Computed values

Compound	Space group	Theory	Volume [Å³ per atom]
HfCuSiAs	#129	r2SCAN	16